Calculated properties

Compound & Space group & Functional & Result & lab value \\
\hline
K2Lu3O(PO4)3 & P63/m & r2SCAN, of the electrons alone, at long wavelengths & refractive index (RI) 1.738; birefringence δ 0.060 & - \\
α-NaVO$_{3}$ & - & r2SCAN, of the electrons alone, at long wavelengths & refractive index (RI) 1.779; birefringence δ 0.211 & NaVO3 (β, metamunirite, Pnma): refractive index 1.78 (at 589 nm, least principal value) \\
CsRb(BF4)2 & R-3m & r2SCAN, of the electrons alone, at long wavelengths & refractive index (RI) 1.356; birefringence δ 0.004 & - \\
LiAl(CN$_{2}$)$_{2}$ & No. 60 & r2SCAN, of the electrons alone, at long wavelengths & refractive index (RI) 1.864; birefringence δ 0.527 & - \\
LaZrTaO$_{6}$ & No. 150 & r2SCAN, of the electrons alone, at long wavelengths & refractive index (RI) 2.100; birefringence δ 0.013 & - \\
defect chalcopyrite ZnGa$_{2}$S$_{4}$ & - & r2SCAN, of the electrons alone & refractive index (RI) 2.347; birefringence δ 0.023 & - \\
hexagonal ZnSe & - & r2SCAN, of the electrons alone, at long wavelengths & refractive index (RI) 2.509; birefringence δ 0.023 & ZnSe (F-43m): refractive index 2.4 (at 2500 nm) \\
ZnPtS$_{2}$ & No. 131 & r2SCAN, of the electrons alone, at long wavelengths & refractive index (RI) 2.881; birefringence δ 0.101 & - \\
Li$_{2}$BeH$_{4}$ & No. 82 & r2SCAN, of the electrons alone, at long wavelengths & refractive index (RI) 1.686; birefringence δ 0.012 & - \\
NaLi$_{3}$SiO$_{4}$ & No. 77 & r2SCAN, of the electrons alone, at long wavelengths & refractive index (RI) 1.576; birefringence δ 0.005 & - \\
AsPO4 & P21 & r2SCAN, of the electrons alone, at long wavelengths & refractive index (RI) 1.816; birefringence δ 0.246 & - \\
CsVWO$_{6}$ & No. 5 & r2SCAN, of the electrons alone, at long wavelengths & refractive index (RI) 2.250; birefringence δ 0.158 & - \\
KNa$_{2}$CuO$_{2}$ & No. 107 & r2SCAN, of the electrons alone, at long wavelengths & refractive index (RI) 1.775; birefringence δ 0.018 & - \\
KNbB$_{2}$O$_{6}$ & No. 31 & r2SCAN, of the electrons alone, at long wavelengths & refractive index (RI) 1.771; birefringence δ 0.030 & - \\
monoclinic AlNbO$_{4}$ & - & PBEsol, of the electrons alone & refractive index (RI) 2.048; birefringence δ 0.142 & - \\
RbAsF$_{6}$ & No. 148 & r2SCAN, of the electrons alone, at long wavelengths & refractive index (RI) 1.403; birefringence δ 0.011 & - \\
NaAuSe & Cmcm & r2SCAN, of the electrons alone & refractive index (RI) 2.360 & - \\
CaPb2F6 & I4/mmm & r2SCAN, of the electrons alone, at long wavelengths & refractive index (RI) 1.695; birefringence δ 0.015 & - \\
KScCr2O8 & C2/m & r2SCAN, of the electrons alone, at long wavelengths & refractive index (RI) 1.807; birefringence δ 0.166 & - \\
Bi4Si9O24 & P-6 & r2SCAN, of the electrons alone, at long wavelengths & refractive index (RI) 1.756; birefringence δ 0.058 & - \\
NaHfF$_{5}$ & No. 62 & r2SCAN, of the electrons alone, at long wavelengths & refractive index (RI) 1.436; birefringence δ 0.042 & - \\
Al$_{2}$HfO$_{5}$ & No. 10 & r2SCAN, of the electrons alone, at long wavelengths & refractive index (RI) 1.724; birefringence δ 0.141 & - \\
KHfF$_{5}$ & No. 63 & r2SCAN, of the electrons alone, at long wavelengths & refractive index (RI) 1.412; birefringence δ 0.042 & - \\
NiGeS & R3 & r2SCAN, of the electrons alone, at long wavelengths & refractive index (RI) 5.112; birefringence δ 0.145 & - \\